| crystal | system | method | remark | surface stress along the cell's 5.04 Å edge (positive if tensile) [N/m] | surface stress perpendicular to the cell's 5.04 Å edge (positive if tensile) [N/m] | magnitude of the shear surface stress along the cell's 5.04 Å edge [N/m] |
|---|---|---|---|---|---|---|
| unsupported (100) nanosheet comprising 2 cationic layers of c-HfO$_{2}$ (Fm-3m) | bare, held to its symmetry | r²SCAN+rVV10 | not checked against measurements; keeps its phase only while its symmetry is held | 5.37 | 5.37 | 0.02 |
| isolated slab with 12 metal-atom layers built from bulk ferroelectric Pca21 Hf$_{0.5}$Zr$_{0.5}$O$_{2}$ in the (101) orientation | polar axis c, Hf and Zr in alternate planes, with 1 × (F⁻ added on the positive face and O replaced by F on the negative face) per 37 Å² cell | r²SCAN+rVV10 | not checked against measurements | 0.43 | 5.30 | 0.41 |